Computed values

Compound	Space group	System	Functional	Result	measured
paraelectric barium aluminate	-	-	DFT (r2SCAN)	mass density 4.07 g/cm³; energy relative to the most stable decomposition products -20 meV/atom; cohesive energy per atom 6.26 eV/atom	BaAl2O4 (P63): density = 3.99 g/cm³
cubic lithium antimonide	-	partner: Li(001)	DFT (PBEsol)	interfacial work of adhesion W_a to (001)-oriented lithium, computed with the PBEsol functional 0.86 J m-2	-
Co3Zn2Se5	I-4m2	-	DFT (r2SCAN)	mean atomic volume 21.8 Å³/atom	-
BiCaCs	P4/nmm	-	DFT (r2SCAN)	net magnetization 0.00 μ_B/atom	-
TiP-type HfP	P63/mmc	-	DFT (r2SCAN)	mean atomic volume 18.0 Å³/atom	-
Mg4NCl5	C2/c	-	r2SCAN+U	mean atomic volume 18.6 Å³/atom	-
Cr3MoO6	R-3	-	r2SCAN+U	net magnetization 0.00 μ_B/atom	-
CsFe2PTe	I4mm	-	DFT (r2SCAN)	mass density 5.21 g/cm³; cohesive energy per atom 3.61 eV/atom	-
AlSrBaF7	P4/nmm	-	DFT (r2SCAN)	formation enthalpy -4.07 eV/atom	-
alpha-yttrium fluorosulfide	-	-	DFT (r2SCAN)	mass density 4.77 g/cm³; energy relative to the most stable decomposition products -16 meV/atom	density = 4.79 g/cm³ (tetragonal PbFCl type, X-ray density)
L21 MnCo2Sb	-	-	DFT (r2SCAN)	lattice mismatch strain on Si(001) (best symmetry-preserving match) 8.9 %; smallest commensurate supercell area on Si(001) with at most 2% strain 74 Å²; misfit strain for the best simple symmetry-preserving match to Si(001) 8.9 %; lattice mismatch strain with Si(001) at the best simple match 8.9 %	-
MoCrO3	R-3	-	r2SCAN+U	lattice mismatch strain on Ni(111) (best symmetry-preserving match) 3.4 %; smallest commensurate supercell area on Ni(111) with at most 2% strain 68 Å²; misfit strain for the best simple symmetry-preserving match to Ni(111) 3.4 %; lattice mismatch strain with Ni(111) at the best simple match 3.4 %	-
AlSr2BaO4F	I4/mcm	-	DFT (r2SCAN)	net magnetization 0.00 μ_B/atom	-
anti-K2NiF4-type Ca4Sb2O	-	-	hybrid DFT (HSE06)	calculated direct gap E_g^dir 1.84 eV	-
K6CrMoO7F4	P3m1	-	DD-r2SCANH with spin-orbit coupling	calculated bandgap 7.24 eV	-
Co5Si2	R-3m	-	DFT (PBE)	net magnetization 0.83 μ_B/atom	-
Fe2Co5Cs3Se10	I-4m2	-	DFT (r2SCAN)	lattice mismatch strain on Fe(001) (best symmetry-preserving match) 2.7 %; smallest commensurate supercell area on Fe(001) with at most 2% strain 140 Å²; lattice mismatch strain with Fe(001) at the best simple match 2.7 %	-
FeCoO3	R3c	-	r2SCAN+U	net magnetization 0.00 μ_B/atom	-
T′-lanthanum cuprate	-	-	DFT (r2SCAN)	calculated direct gap E_g^dir 0.74 eV	-
MnLaAsO	Cmcm	-	r2SCAN+rVV10	mass density 6.40 g/cm³; energy relative to the most stable decomposition products 371 meV/atom; cohesive energy per atom 5.25 eV/atom; density of states at the Fermi level 0.09 per eV per atom	-
LaYMn2Si2	P4mm	-	DFT (r2SCAN)	mass density 5.25 g/cm³; cohesive energy per atom 4.60 eV/atom; density of states at the Fermi level 0.534 per eV per atom	-
AlBO3	P213	-	DFT (r2SCAN)	smallest commensurate supercell area on Si(001) with at most 2% strain 30 Å²; lattice mismatch strain with Si(001) at the best simple match 0.5 %	-
Fe2CsAsSe	I4mm	-	DFT (r2SCAN)	formation enthalpy -0.56 eV/atom	-
Mn2LaO6	P-31m	-	DFT (r2SCAN)	largest site-resolved magnetic moment 2.25 μB; J_s 0.54 T; spin polarization ratio at the Fermi energy (absolute value) 100 %; magnetic energy difference ΔE = E_other − E_FM (lowest-energy other order) 13 meV per magnetic atom	-